Computed values

Crystal, Symmetry, Functional, Centre wavenumber of the strongest Raman band [cm⁻¹], Strongest Raman peak area as % of total spectral area, Absolute Raman scattering efficiency of the strongest line [×10⁻⁹ per cm per sr], Raman scattering efficiency integrated over the whole spectrum [×10⁻⁹ per cm per sr], Average ion-clamped dielectric constant
Mo1 Se4 W1, "Cmm2, No. 35", r2SCAN+rVV10 and r2SCAN, 251, 70, 2800, 4100, 12.00
Ag2 F2 S1 Se1 Sr2, "P4mm, No. 99", r²SCAN, 62, 45, 370, 830, 4.89